Simulation summary

[r2SCAN] Nb4W2SiGe3 in Amm2: bulk modulus = 210 GPa
[PET-OMat-S (machine-learned potential)] trigonal HfNTi in P3m1, #156: bulk modulus = 161 GPa
[r2SCAN] Co3NiAg2Al6 in I4mm: bulk modulus = 142 GPa
[MACE-MPA-0 (machine-learned potential)] tetragonal NbNi8Rh4W3 in I4/mmm, #139: bulk modulus = 254 GPa
[PET-OMat-S (machine-learned potential)] MgZrCo2 in Fm-3m: bulk modulus = 128 GPa
[PBEsol] rhombohedral V7W6 in R-3m, #166: bulk modulus = 261 GPa
[LDA] K2SrCdBi2 in P-4m2: bulk modulus = 24 GPa
[r2SCAN] Ta3Mo13 in Pm-3m: bulk modulus = 261 GPa
[PET-OMat-S (machine-learned potential)] monoclinic B8FeMo6V in Cm, #8: bulk modulus = 286 GPa
[r2SCAN] orthorhombic CrRh5V2 in Amm2, #38 (remark: not the ground state): bulk modulus = 245 GPa
[SevenNet-l3i5 (machine-learned potential)] hexagonal AlCoTi in P6_3/mmc, #194: bulk modulus = 170 GPa
[r²SCAN+D3(BJ)] monoclinic S4Se2TiZr2 in Cm, #8: bulk modulus = 38 GPa